Calculated properties

According to DFT (PBE), lithium at the copper position in lautite (CuAsS) (1/8 substitution) has a substitution energy of -1.5 eV. At the r2SCAN meta-GGA level, selenium at the arsenic position (8-fold site) in rhombohedral Cd<sub>4</sub>RbAs<sub>3</sub> (No. 166) (1/12 substitution) (remark: doubtful: it includes the strain energy of another functional's geometry) shows a substitution energy of -0.3 eV. According to PET-OMAD-S (machine-learned potential), Al substituting for Zn in VZn3 (Pm-3m) (1 in 24) has a substitution energy of -0.5 eV. At the DFT (PBEsol) level, selenium at the nitrogen position (site 2 of 4) in trigonal AlGa<sub>5</sub>N<sub>4</sub>As<sub>2</sub> (No. 156) (1/12 substitution) shows a substitution energy of 0.6 eV. According to DFT (PBE), Co substituting for Ni in pyrite-type NiS2 (Pa-3) (1 in 8) (remark: doubtful: it includes the strain energy of another functional's geometry) has a substitution energy of -0.2 eV. At the DFT (PBE) level, nitrogen at the carbon position (site 1 of 2) in 4H-silicon carbide (1/16 substitution) shows a substitution energy of 0.2 eV. At the rSCAN level, silver at the palladium position in tetragonal Pb<sub>2</sub>Pd (No. 140) (1/8 substitution) (remark: doubtful: it includes the strain energy of another functional's geometry) shows a substitution energy of 0.8 eV. According to DFT (PBE), lead at the indium position in cubic indium germanate (1/8 substitution) has a substitution energy of 2.0 eV. According to DFT (PBEsol), oxygen at the nitrogen position in rock salt scandium mononitride (1/16 substitution) has a substitution energy of -3.1 eV. According to DFT-LDA, gallium at the silicon position (site 2 of 2) in trigonal VSiC<sub>2</sub> (No. 156) (1/8 substitution) (remark: doubtful: it includes the strain energy of another functional's geometry) has a substitution energy of 1.6 eV. According to DFT-LDA, Ga substituting for Si in ScInSi2O7 (C2) (1 in 6) (remark: doubtful: it includes the strain energy of another functional's geometry) has a substitution energy of 5.8 eV. According to PET-OMat-S (machine-learned potential), gallium at the silicon position in trigonal Zn<sub>3</sub>Si<sub>2</sub>GeN<sub>6</sub> (No. 157) (1/6 substitution) has a substitution energy of 1.3 eV. At the PET-OMat-S (machine-learned potential) level, tantalum at the vanadium position in tetragonal VZr<sub>3</sub>N<sub>4</sub> (No. 123) (1/4 substitution) shows a substitution energy of -0.1 eV. According to PET-MAD-S 1.6 (machine-learned potential), N substituting for B (next to 4 Hf and 2 Ta) in HfTaB2 (P4/mmm) (1 in 16) has a substitution energy of -3.0 eV. According to DFT (PBEsol), Ge substituting for Sn (site 1 of 2) in Sn3N4 (P31c) (1 in 12) has a substitution energy of -0.6 eV. According to DFT (PBEsol), arsenic at the silicon position in gupeiite (triiron silicide) (1/8 substitution) has a substitution energy of 1.1 eV.